1. La$_2$AgF$_8$(110) slab (space group C2/m, No. 12), F termination above LaF, from the bulk band edges: HSE06 EA 5.5 eV